PBEsol+DMFT gives the Ir2 Ni1(001) surface [Pnma] (3.9 Å film) a calculated electronic band gap of 0.00 eV.
rVV10 gives a neutral Te vacancy (site 3 of 3) in Hf2 Se3 Te3 Ti1 [P3m1] (36-atom cell) an average DOS within approximately ±0.4 eV of the Fermi level of 0.454 states/eV per atom.
GGA-PBEsol gives Ba5Mg4Ga [P4/mmm] a Hill shear modulus of 11.68 GPa, an E<sub>Hill</sub> of 29.17 GPa, an elastic tensor component C<sub>11</sub> of 26.27 GPa, an elastic tensor component C<sub>12</sub> of 14.82 GPa, an elastic tensor component C<sub>13</sub> of 16.49 GPa and an elastic tensor component C<sub>33</sub> of 26.30 GPa.
r2SCAN+D3(BJ) gives a two-dimensional crystal of S3 Se3 Ta1 W2 [Cm] (1 layer) a mean nearest-neighbor separation of 2.455 angstrom, a thickness t measured between outermost atomic centres of 3.225 angstrom, a cell length a of 3.300 angstrom and a b lattice parameter of 17.16 angstrom.
PET-MAD-S 1.6+D3(BJ) (machine-learned potential) gives I2 Se2 Zr1 [C2/m] a volume per atom of 32.3 Å3/atom.
SevenNet-0 (machine-learned potential) predicts that Sb substituting for As (site 2 of 2) in Ca8As5S [I-4] (1 in 10) has an energy of substitution of 0.52 eV.
LDA gives the Ag5 Sc1 Y4(110) surface [P4/mmm] (9.9 Å film) an electron work function of 3.57 eV.
r²SCAN predicts that Mn substituting for Sn in chalcopyrite ZnSnAs2 [I-42d] (1 in 10) (remark: doubtful: it includes the strain energy of another functional's geometry) has an energy of substitution of 0.78 eV.
HSE gives the H1 Na1 S1(11-20) surface [R3m] (11.1 Å film) an ionisation energy of 6.10 eV.
HSE predicts that a (0001) film of Pt2In3 (about 11 Å thick) (remark: doubtful) has an electron work function of 4.01 eV.
GGA-PBEsol gives the Hg3 S1 Te2(100) surface [Imm2] (4.5 Å film) a surface formation energy of 0.14 J/m^2.
r²SCAN gives a neutral Ti interstitial in Cs2NaTiF6 [Fm-3m] (30-atom cell) an average DOS within approximately ±0.4 eV of the Fermi level of 0.225 states/eV per atom, a spin polarization near the Fermi level of 60.82 %, a total magnetic moment per cell of 3.278 Bohr magnetons and a max. atomic spin moment m<sub>s</sub> of 0.954 Bohr magnetons.
r2SCAN+SOC gives the Ir1 Ru5 Ti6(001) surface [Immm] (12.9 Å film) an electron work function of 4.55 eV.
HSE predicts that antiperovskite Na<sub>3</sub>TeH has a calculated electronic band gap of 3.51 eV.
N12 gives a substitutional Te impurity at the Sb site in Mg1 Na1 Sb1 [P4/nmm] (1 in 16) a calculated max. energy gap near E<sub>F</sub> of 0.623 eV and a calculated energy gap between occupied and unoccupied states of 0.000 eV.
LDA predicts that C substituting for N in Al2NP [P-4m2] (1 in 8) has an average DOS within approximately ±0.4 eV of the Fermi level of 0.199 states/eV per atom.